DFT results

DFT-PBEsol predicts that BaSrNbTiO6 (space group P4/mmm) (m/n superlattice, m = 2, n = 2) has a density ρ of 5.994 g cm⁻³, a mean NN distance of 2.144 angstrom, a lattice parameter a of 4.001 angstrom, a cell parameter along the c axis of 15.98 angstrom, a mean Sr–neighbor distance (12 nearest neighbors) of 2.807 angstrom and a mean Ba–neighbor distance (12 nearest neighbors) of 2.852 angstrom.
MACE-MPA-0 (machine-learned potential) predicts that intermetallic FeMnPdNi (space group Pmmm) has a formation enthalpy of -0.04 eV per atom.
DFT-PBE gives intermetallic Ti2NiCu (space group P4/nmm) a calculated band gap of 0.00 eV.
DFT-PBE gives ordered Ta0.5Nb0.5As0.5P0.5 (space group Pmn21) (m/n superlattice, m = 2, n = 2) a V/N of 16.8 Å3/atom.